Computed values

crystal & space group & case & method & remark & result \\
\hline
unsupported (100) nanosheet comprising 8 cationic layers of t-ZrO₂ (P42/nmc) & - & indices based on a 3.6 × 3.6 × 5.2 Å unit cell, F substituted for 2 O per 37 Å² on each face, 2 F per O removed & r²SCAN+rVV10 & not checked against measurements & interlayer relaxation between cation layers 1 and 2 relative to the bulk (numbered from the surface, averaged over both faces) -4.3 %; interlayer relaxation between cation layers 2 and 3 relative to the bulk (numbered from the surface, averaged over both faces) 1.1 %; interlayer relaxation between cation layers 3 and 4 relative to the bulk (numbered from the surface, averaged over both faces) -0.8 %; interlayer relaxation between cation layers 4 and 5 relative to the bulk (numbered from the surface, averaged over both faces) 0.8 % \\
HfO₂ in the tetragonal P42/nmc phase with 6.25% silicon substitution on the cation sublattice & - & film constrained in plane to the (001) net of the polar phase, biaxially strained by -2%, own lowest-energy orientation, alloy modeled by one Hf₃₀Si₂O₆₄ SQS & r²SCAN+rVV10 & this method missed its lab check; the tetragonal cell is distorted, and is tetragonal only on average & direction-averaged clamped-strain static permittivity 25.8; static dielectric constant ε_33 along the film normal (fixed strain, 4-fold axis along the normal) 20.4; minimum principal static dielectric constant (clamped, constant strain) 18.6; intermediate principal value of the clamped static dielectric tensor 23.5; highest principal component of the static clamped-strain permittivity 35.3 \\
the gas-phase dissociative electron attachment e⁻ + HfH(vinyl)3 → Hf(vinyl)3⁻ + H & - & - & CCSD(T)//ωB97X-D3(BJ) & not checked against measurements & thermochemical reaction threshold ΔE(0 K) 2.86 eV \\
antipolar Pbca Hf₀.₅Zr₀.₅O₂ co-doped with 6.25% La and 6.25% Al on the cation sublattice and charge-compensated by 3.12% vacancies on the O sublattice & - & unstressed, disorder represented by a single Hf₁₄Zr₁₄La₂Al₂O₆₂ quasirandom cell & r²SCAN & not checked against measurements; the polar phase is strongly distorted & energy relative to the polar o-phase (Pca2_1) -1.7 meV per formula unit \\
α-ThSi2-type LaGe₂ & - & r²SCAN geometry & r²SCAN + SOC + Boltzmann transport with a constant relaxation time & the same calculation in r2SCAN missed its lab check on Hall coefficients for a constant mean free path & 295 K ordinary Hall coeff. (low field, B along a, − for electrons, + for holes) -2.00 ×10⁻¹⁰ m³/C; weak-field ordinary Hall constant at 295 K for a c-axis field (positive if hole-like) -7.64 ×10⁻¹⁰ m³/C; ordinary R_H at 295 K (low-field limit, directional average, negative if electron-like) -3.88 ×10⁻¹⁰ m³/C \\
the gas-phase dissociation AsF3 → AsF2 + F & - & - & r²SCAN-D4//ωB97X-D3(BJ) & not checked against measurements & energy required to break the bond at T = 0 K 4.96 eV \\
gas-phase reaction Ta(NtBu)(NEtMe)3 → Ta(NtBu)H(NEtMe)2 + MeN=CHMe & - & - & r²SCAN-D4//PBE0-D3(BJ) & not checked against measurements & enthalpy of activation at 298 K (one step) 172.5 kJ mol⁻¹ \\
a-InGaZnO₄ obtained at a quenching rate of 270 K ps⁻¹ & - & In atom (bonded to 5 O; 2.20 Å from the defect) at an O vacancy holding one H (charge -1; as H on metal; the missing O was bonded to 1 In, 1 Ga and 2 Zn; nearest metals Ga at 1.9 Å, In at 2.2 Å, Zn at 2.2 Å, Zn at 2.7 Å and Zn at 3.6 Å) & r²SCAN & such values missed their lab check, which had only other elements; a learned potential made the glass; it may ionize in a larger cell; metals trap two of the electrons, and in HSE06 such forms are almost never as stable as charge +1 & quadrupole coupling constant C_Q of ¹¹⁵In -332 MHz; asymmetry parameter η of the electric field gradient tensor 0.45 \\
the gas-phase dissociative ionization e⁻ + RhCp(CO)(CNMe) → RhCp(CO) + CNMe⁺ + 2 e⁻ & - & CNMe: methyl isocyanide & ωB97M-V//ωB97X-D3(BJ) & not checked against measurements; a ground state's spin is unsure & thermochemical reaction threshold ΔE(0 K) 13.63 eV \\
surface reaction MoOF_ads → MoF_ads + O_ads on Mo(110) with 8.9 × 10¹⁴ cm⁻² of preadsorbed C & - & slab cell with a surface area of 1.12 nm² & RPBE//rev-vdW-DF2 & the layer has a lower arrangement that the search missed; the surface itself rearranges; the layer rearranges into a higher form than its reference, and a lower one may exist; may include a further rebuilding of the surface; the top lies below the separated reactants or products & ΔE_TS relative to the clean surface (gas-phase reference for both) -1.12 eV \\
the gas-phase dissociative ionization e⁻ + InH3(CO) → InH3 + CO⁺ + 2 e⁻ & - & - & ωB97M-V//ωB97X-D3(BJ) & not checked against measurements & thermochemical reaction threshold ΔE(0 K) 14.43 eV \\
In-Ga-Zn oxide (amorphous, 2:1:1 metal atomic ratio) & - & O atom (bonded to 1 In, 1 Ga and 1 Zn; 3.40 Å from the defect) at interstitial H (charge -1; as H on metal; nearest metals Zn at 1.6 Å, In at 2.0 Å, In at 2.4 Å, Zn at 2.8 Å and Ga at 3.7 Å) & HSE06 on r²SCAN geometries & such values missed their lab check; a learned potential made the glass; usually not the lowest form at this charge; includes a lasting rearrangement of the glass & ¹⁷O quadrupolar coupling constant C_Q 6.43 MHz \\
α-Al2O3 & R-3c & Cl on O's site next to interstitial O, charge +1, atom: Cl with 4 Al at 2.17 to 2.30 Å and 8 O at 2.65 to 2.80 Å, part of the defect & PBEsol ΔSCF on r²SCAN geometries & such values missed their lab check, which had only other elements & Cl 2p core-level binding energy shift relative to substitutional Cl on the O site in charge state +1 0.02 eV \\
transition state of the gas-phase reaction Si(CH3)3(N(CH3)2) + Si(OH)2(OSiH3)2 → Si(CH3)3(OSi(OH)(OSiH3)2) + HN(CH3)2 & - & singlet path; second reactant: a molecular model of a geminal silanol; surface modeled: silica & ωB97X-D3(BJ) & - & magnitude of ν_imag 103 1/cm; Hirshfeld partial charge summed over the first reactant's atoms 0.38 e \\
gas-phase dipolar dissociation e⁻ + SiCl₂(AsH₃) → SiCl₂⁻ + AsH₃⁺ + e⁻ & - & - & r²SCAN-D4//ωB97X-D3(BJ) & not checked against measurements & thermochemical reaction threshold ΔE(0 K) 8.63 eV \\
Ge–Ge bond oxidation in Ge(GeH₃)₂(OH)-GeH₃ (a germanium cluster model) by H₂O₂ in aqueous solution & - & concerted oxidation with 3 additional explicit waters, etchant concentration 1 mol L⁻¹ & r²SCAN-D4/SMD//B3LYP-D4 & this method missed its lab check; B3LYP-D4 and ωB97M-V disagree, so the saddle may be misplaced; ωB97M-V's barriers for Ge and SiGe are far above those from measured etch rates & ΔG‡ at 25 °C (maximum rise in G from the reactants or any prior minimum) 89.8 kJ mol⁻¹; log10 of the Eyring rate constant per bond (s⁻¹) at 25 °C and 1 M etchant -2.9 \\